| formula | symmetry | method | G-modulus [GPa] | Young's modulus [GPa] |
|---|---|---|---|---|
| bismuth nickel oxide | R3, rhombohedral | r²SCAN+U | 60 | 158 |
| Be₂MgF₆ | C2, monoclinic | r2SCAN | 8 | 20 |
| Zr₈Hg₂N₇ | P3̄m1, trigonal | r2SCAN | 97 | 249 |
| ZnAu₅ | R32, rhombohedral | r2SCAN | 18 | 51 |
| Sn₃Th₂Y₃ | P6₃/mcm, hexagonal | r2SCAN | 40 | 101 |
| cristobalite-type boron arsenate | I4̄, tetragonal | r2SCAN | 47 | 111 |
| FeTi15O32 | I-4m2 | r²SCAN+U | 59 | 161 |
| AlCo₂Nb₂Sb | P4̄m2, tetragonal | r2SCAN | 95 | 240 |
| ordered Ga₀.₅Al₀.₅F₃ | Fm3̄m, cubic | r2SCAN | 72 | 183 |
| TiCaLi₂O₄ | I4̄2m, tetragonal | r2SCAN | 37 | 97 |
| SiC₃ | I4̄2d, tetragonal | r²SCAN+rVV10 | 284 | 649 |
| NaNbO3 | P-1 | r2SCAN | 23 | 61 |